Simulation summary

α-cristobalite SiO2(101) with 4.9 Q3 silanols (single Si-OH) per nm², reaction O-H* + SiMe3(NMe2) + H2O → O-SiMe3* + HNMe2 + H2O (first ligand exchange), in-plane supercell area 1.63 nm² by r2SCAN+rVV10 (remark: not checked against measurements) → coadsorption energy of the two molecules prior to reaction (negative when bound) -1.73 eV, reaction energy ΔE, separated reactants → separated products -1.00 eV, energy of the adsorbed products relative to the separated reactants, before desorption -2.05 eV, desorption energy E_des of both volatile products 1.05 eV
Si(111), with one F on each top Si atom, etch step (*Si)3SiF + H2O(g) + H2O(g) → (*Si)3Si(OH) + HF(g) + H2O(g) (H2O replacing F, with a second H2O as the proton's relay), 1.15 nm² cell by ωB97M-V//r2SCAN+rVV10 with a CCSD(T) cluster correction (remark: not checked against measurements) → coadsorption energy of the two molecules before reaction (negative = bound) -0.60 eV, overall reaction energy, separated reactants to separated products 0.24 eV, ΔE from separated reactants to adsorbed products, prior to desorption -0.54 eV, desorption energy (E_des) of both product molecules 0.79 eV
H/Ge(110) at a coverage of one H on every top-layer Ge atom, etch step (*Ge)(*GeH)2GeH + H2O(g) + H2O(g) → (*GeH)2GeH(OH) + *GeH + H2O(g) (H2O breaking the Ge-Ge back bond, with a second H2O as the proton's relay), A_cell = 1.36 nm² by RPBE//r2SCAN+rVV10 (remark: not checked against measurements) → coadsorption energy E_coads of both reactant molecules (negative = bound) -0.09 eV, overall reaction energy (isolated reactants to isolated products) 0.80 eV, ΔE on going from isolated reactants to isolated products at the preferred site among those tested 0.69 eV, reaction energy before product desorption (relative to isolated reactants) 1.15 eV, desorption energy E_des of the volatile product -0.36 eV
dimerized Si0.5Ge0.5(100)-(2×1) with all dimer atoms singly capped by hydrogen, etch step (*Ge)(*GeH)(*Si)Si(OH) + H2O(g) + H2O(g) → (*GeH)(*Si)Si(OH)2 + *GeH + H2O(g) (H2O breaking the Si-Ge back bond, with a second H2O as the proton's relay), silicon atom with starting bonds of 1.66 Å to oxygen, 2.36 Å to silicon and 2.40 and 2.47 Å to germanium, losing the 2.40 Å bond, 1.22 nm² simulation cell by r2SCAN+rVV10 (remark: not checked against measurements; one random arrangement of the alloy) → coadsorption energy E_coads of both reactant molecules (negative = bound) -1.00 eV, overall reaction energy (isolated reactants to isolated products) -0.22 eV, ΔE on going from isolated reactants to isolated products at the preferred site among those tested -0.28 eV, reaction energy before product desorption (relative to isolated reactants) -0.65 eV, desorption energy E_des of the volatile product 0.43 eV
β-Si3N4(0001) with 6.0 NH2 and 6.0 NH per nm², etch step (*N)2(*NH)SiH + HF(g) + H2O(g) → (*N)2(*NH)SiF + H2(g) + H2O(g) (HF replacing H, with H2O as the proton's relay), 1.50 nm² cell by rev-vdW-DF2//r2SCAN+rVV10 (remark: not checked against measurements) → coadsorption energy E_coads of both reactant molecules (negative = bound) -1.22 eV, overall reaction energy (isolated reactants to isolated products) -1.50 eV, reaction energy before product desorption (relative to isolated reactants) -1.97 eV, combined desorption energy of the two volatile products 0.48 eV
(0001) face of 4H-SiC with one hydrogen atom bonded to every surface silicon atom, etch step (*C)2SiF2 + HF(g) + H2O(g) → (*C)SiF3 + *CH + H2O(g) (HF breaking the Si-C back bond, with H2O as the proton's relay; once the site has reacted with 1 HF), A_cell = 0.98 nm² by HSE06-D3(BJ)//r2SCAN+rVV10 (remark: not checked against measurements; on the hexagonally stacked one of this polytype's two terraces) → coadsorption energy E_coads of both reactant molecules (negative = bound) -0.71 eV
aminated monoclinic HfO2(001), with 3.8 bridging NH2 and 3.8 bridging OH per nm², etch step *Hf + *OH + HF(g) + NH3(g) → *Hf-F + H2O(g) + NH3(g) (HF turning OH into H2O, with NH3 as the proton's relay), 1.06 nm² slab cell by HSE06-D3(BJ)//r2SCAN+rVV10 (remark: not checked against measurements; the surface is metastable, as it has a lower form) → coadsorption energy of the two molecules before reaction (negative = bound) -1.75 eV